Computed values

| Crystal | Symmetry | Case | observed | Functional | Remark | Result |
|---|---|---|---|---|---|---|
| rutile zinc(II) fluoride | - | +2.4% (001) biaxial strain | - | DFT-PBE | doubtful | hole eff. mass (directional harmonic avg.) 1.732 mₑ |
| ordered ZnSe0.5Te0.5 | P3m1, no. 156 | - | - | DFT-PBE | - | volume per atom 26.6 Å3/atom |
| HfCoPtSi2 | I-4m2, no. 119 | - | - | DFT-PBEsol | - | calculated density 11.38 g/cm3; average nearest-neighbor distance 2.416 Å; unit-cell edge length a 3.777 Å; c-axis length 9.994 Å; mean distance between the platinum site and the 8 closest atoms 2.502 Å |
| rock-salt potassium bromide | - | at 2 gigapascals | KBr (Fm-3m) at ambient pressure: band gap 7.3 eV (300 K) | B3LYP | - | theoretical band gap Eg 6.20 eV |
| BeHg3S3Te | Pmm2, no. 25 | - | - | DFT-PBEsol | - | calculated density 8.476 g/cm3; average nearest-neighbor distance 2.563 Å; unit-cell edge length a 3.616 Å; unit-cell parameter b 5.615 Å; c-axis length 8.052 Å; mean distance between the beryllium site and the 6 closest atoms 2.588 Å |
| Mg5Hg2O7 | R-3m, no. 166 | - | - | MACE-MPA-0 (machine-learned potential) | - | volume per atom 11.1 Å3/atom |
| GeAsSe | - | sheet | - | DFT-PBEsol | - | unit-cell edge length a 5.034 Å; unit-cell parameter b 10.18 Å; average nearest-neighbor distance 2.398 Å; height difference Δz between the highest and lowest atoms 3.406 Å; d_min(Se–first shell) 2.365 Å; longest Se–neighbour distance in the first coordination sphere 2.385 Å |
| ZrTa4C5 | R-3m, no. 166 | (0001)-plane biaxial strain: +3%, cell clamped out of plane | - | DFT-PBEsol | - | average nearest-neighbor distance 2.274 Å; d_min(C–first shell) 2.260 Å; longest C–neighbour distance in the first coordination sphere 2.348 Å |